DFT results

| crystal | symmetry | system | method | remark | result |
|---|---|---|---|---|---|
| Zr₄PtGa₃ | Pmm2 | Pd_Pt defect, 1 out of 4 | BEEF-vdW | - | DOS near EF (about ±0.4 eV) 0.801 states/eV per atom |
| CrNi₁₄Cu | P4/mmm | - | r²SCAN-L | - | DOS near EF (about ±0.4 eV) 1.355 states/eV per atom; spin polarization near the Fermi level -40.43 %; maximum local spin moment 2.210 μB |
| BaHf4S8 | R-3m | - | vdW-DF-cx | - | DOS near EF (about ±0.4 eV) 0.339 states/eV per atom |
| CoPt3 | Pm-3m | Be substituting for Co, 1 in 8 | PBEsol | - | DOS near EF (about ±0.4 eV) 1.242 states/eV per atom; spin polarization near the Fermi level -40.99 %; maximum local spin moment 1.954 μB |
| BaAg2Sn2 | I4/mmm | Ca substituting for Ba, 1 in 5 | HSE06 | - | DOS near EF (about ±0.4 eV) 0.324 states/eV per atom |
| NbSn₂S₆ | C2/m | Pb_Sn defect, 1 out of 12 | r2SCAN | doubtful: the cells may differ in a second way, such as a distortion that only some of them made, so their differences needn't come from the stated change | DOS near EF (about ±0.4 eV) 0.236 states/eV per atom |
| MoCo₅ | R3̄c | Co_Mo⁰ defect, simulation box of 36 atoms | r2SCAN | - | DOS near EF (about ±0.4 eV) 0.956 states/eV per atom; spin polarization near the Fermi level -47.86 %; net spin magnetization integrated over the cell 46.27 μB; maximum local spin moment 1.905 μB |
| ZrV₂Te₆ | - | sheet | PBEsol | - | DOS near EF (about ±0.4 eV) 0.664 states/eV per atom; spin polarization near the Fermi level 15.66 %; maximum local spin moment 0.930 μB |